{"compound": "Mo3Ta", "space_group": "No. 74", "method": "r²SCAN", "mean Ta Bader volume [Å³]": 15.2, "mean Mo Bader volume [Å³]": 16.4}
{"compound": "Mn3Zn3O8", "space_group": "No. 12", "method": "r2SCAN+U", "shear modulus G [GPa]": 65.8, "Young's modulus E [GPa]": 176, "Poisson's coefficient ν": 0.33, "density [g/cm³]": 5.49, "modulus of hydrostatic compression [GPa]": 177, "AU": 0.75}
{"compound": "Ba2NbS4", "space_group": "I4/mmm", "method": "r2SCAN+rVV10", "electronic density of states at the Fermi level N(EF) [per eV per atom]": 0.29}
{"compound": "AlPtNi2", "space_group": "No. 119", "method": "r²SCAN", "electronic density of states at the Fermi level N(EF) [per eV per atom]": 1.16}
{"compound": "Ga5Ba5As", "space_group": "No. 187", "method": "r²SCAN", "mean Ba Bader volume [Å³]": 29.8, "mean Ga Bader volume [Å³]": 25.4, "mean As Bader volume [Å³]": 50.2}
{"compound": "Rb2Cs3Cl3F2", "space_group": "No. 139", "method": "r2SCAN+rVV10", "fluorine 2p occupation number per atom": 5.9, "VBM-referenced center of mass of the occupied F 2p partial DOS [eV]": -1.03}
{"compound": "TlRuAcH6", "space_group": "No. 156", "method": "r²SCAN", "formation energy from the elements [eV per atom]": -0.36}
{"compound": "TaHfAs", "space_group": "No. 62", "method": "r²SCAN", "electric field gradient Vzz at Hf [×10²¹ V/m²]": 5.67, "η of the EFG at Hf": 0.59, "magnitude of the Hf quadrupole coupling constant [MHz]": 462, "maximum hafnium nuclear quadrupole resonance (NQR) frequency [MHz]": 95.5, "electric field gradient Vzz at Ta [×10²¹ V/m²]": -15.0, "η of the EFG at Ta": 0.53}
{"compound": "Ag4Sc3Si4", "space_group": "No. 71", "method": "r²SCAN", "interband ε2 at 0.5 eV": 31, "interband ε2 at 0.75 eV": 21, "interband ε2 at 1 eV": 19, "interband ε2 at 1.25 eV": 18, "interband ε2 at 1.5 eV": 19, "interband ε2 at 2 eV": 24}
{"compound": "Pu2BiTl3Te6", "space_group": "No. 12", "method": "r2SCAN+rVV10", "energy above the convex hull [meV/atom]": 6, "cohesive energy (E_coh) [eV per atom]": 3.47, "density [g/cm³]": 8.12, "formation energy per atom including spin-orbit coupling [eV per atom]": -0.735}
{"compound": "AgCuHgGeS4", "space_group": "I-4", "method": "r²SCAN", "stiffness matrix element C16 [GPa]": -1.0}
{"compound": "VTcSe4", "space_group": "Cm", "method": "r2SCAN+rVV10", "reflectivity (450 nm) [%]": 44, "reflectivity (550 nm) [%]": 40, "reflectivity (633 nm) [%]": 36, "reflectivity (650 nm) [%]": 37}